DFT results

| Compound | Symmetry | System | Functional | Remark | Result | experiment |
|---|---|---|---|---|---|---|
| HfNb<sub>3</sub>O<sub>6</sub> | No. 148 | temperature: 300 | r2SCAN | - | lattice thermal conductivity along c at 300 K by the Boltzmann equation in r2SCAN 15.18 W/(m K); ratio of the lattice thermal conductivity to the linear expansion at 300 K in r2SCAN 3.89 MW/m | - |
| Rb<sub>2</sub>BaHf<sub>4</sub>Ge<sub>3</sub>O<sub>16</sub> | No. 8 | - | r²SCANh | - | magnetic moment 0.0 μB/atom | - |
| SrPbSn2 | R-3m | - | r2SCAN | - | shear modulus 16 GPa; Young's modulus 43 GPa | - |
| In<sub>4</sub>GaN<sub>5</sub> | No. 36 | - | r2SCAN | - | bulk modulus 149 GPa | - |
| Cs<sub>3</sub>CuSiTe<sub>3</sub>Se | No. 8 | - | r2SCAN | - | density 4.33 g/cm³; energy above competing phases 33 meV/atom; cohesive energy 3.09 eV/atom | - |
| BiTeI | No. 216 | - | r²SCAN+rVV10 | - | calculated band gap 1.9 eV | BiTeI (P3m1): optical gap = 0.45 eV (295 K, indirect edge, includes participating phonon energy, absorption edge) |
| YZr<sub>2</sub>Co<sub>2</sub>NiSb<sub>3</sub> | No. 156 | - | Boltzmann equation in r²SCAN | - | share of the lattice thermal conductivity that is tunnelling between modes at 300 K by the Boltzmann equation in r2SCAN 4.56 %; ratio of the best direction's lattice thermal conductivity to the worst's at 300 K by the Boltzmann equation in r2SCAN 1.30; lattice thermal conductivity in its worst direction at 300 K by the Boltzmann equation in r2SCAN 8.38 W/(m K); mean width of the phonons, as a share of their frequency, at 300 K by the Boltzmann equation in r2SCAN 0.53 %; mean lattice thermal conductivity in r2SCAN at 300 K 10.1 W/(m K) | - |
| FeCr3O6 | R3 | - | r²SCAN+U | - | shear modulus 115 GPa; Young's modulus 295 GPa | - |
| Cs2GeCl2F2 | Fmm2 | - | DD-r²SCANH with spin-orbit coupling | - | calculated band gap 6.5 eV | - |
| RbCoTe2 | P-3m1 | - | r2SCAN | - | volume 28 Å³/atom | - |
| SrSc<sub>2</sub>Se<sub>4</sub> | No. 62 | temperature: 300 | Boltzmann equation in r²SCAN+rVV10 | - | mean lattice thermal conductivity at 300 K by the Boltzmann equation in r2SCAN 3.23 W/(m K); lattice thermal conductivity in its worst direction at 300 K by the Boltzmann equation in r2SCAN 2.23 W/(m K); ratio of the best direction's lattice thermal conductivity to the worst's at 300 K by the Boltzmann equation in r2SCAN 2.27; mean width of the phonons, as a share of their frequency, in r2SCAN with dispersion forces at 300 K 1.2 %; share of the lattice thermal conductivity that is tunnelling between modes in r2SCAN with dispersion forces at 300 K 9.00 % | - |
| CsI<sub>2</sub>Cl<sub>5</sub> (010) | No. 2 | - | r²SCAN+rVV10 | - | ionization potential 6.7 eV | - |
| MgHfTeO<sub>6</sub> (100) | No. 102 | - | r2SCAN | - | surface energy 1.5 J/m2 | - |
| As<sub>2</sub>TeS<sub>2</sub> | No. 34 | - | at 0 K, r²SCAN+rVV10 | - | largest clamped Pockels coefficient r 12.28 pm/V; largest clamped n³r 380.1 pm/V; clamped n³r over the permittivity along the field in the best direction 27.10 pm/V | - |
| CuBe<sub>2</sub>AlTe<sub>4</sub> | No. 82 | temperature: 300 | HSE06 | - | lattice thermal conductivity along c at 300 K by the Boltzmann equation in HSE06 16.81 W/(m K) | - |
| NdAsSe | Pnma | - | HSE06 | 4f levels left out | calculated band gap 0.0 eV | - |